Computed values

We ran DD-PBE0 on HSE06 geometries on the Ta-Sr pair (TaZr–SrZr) in monoclinic ZrO2 (charge 0, spin 1/2, about C1 symmetry, nucleus: Zr with 7 O at 2.03 to 2.47 Å, 2.04 Å from the atom with the most spin) (remark: this charge is never the stable one; the isotropic part is numerically unsure by about 3 MHz; the isotropic part lacks core polarization) and found that its isotropic ⁹¹Zr HFCC is 13.6 MHz.
When the Zr-C pair (ZrHf–CO) in HfO2 [Pca2_1, orthorhombic] (charge -1, spin 1/2, on the O site with 4 Hf at a mean 2.18 Å, about C1 symmetry, nucleus: Zr with 6 O at 2.05 to 2.29 Å and 1 C at 2.19 Å, part of the defect, 2.19 Å from the atom with the most spin) is calculated with PBEsol on HSE06 geometries (remark: this charge is never the stable one; the isotropic part is numerically unsure by about 3 MHz; the electron may be partly the host's own; the isotropic part lacks core polarization), the isotropic ⁹¹Zr HFCC is -32.5 MHz.